DFT results

InSiAsO6 (P312) by HSE06 -> cell volume per atom 10 Å³/atom
trigonal ZnBe<sub>7</sub>O<sub>8</sub> (P3m1, no. 156) by r2SCAN -> cell volume per atom 7 Å³/atom